{"compound": "m-HfO2", "system": "(Ti_Hf–N_O) defect complex", "method": "HSE06", "remark": "the host may rearrange around N_O–Ti_Hf(+5)", "metastable transition level above valence band (+5/+4) [eV]": 0.95, "metastable transition level below conduction band (+5/+4) [eV]": 4.74}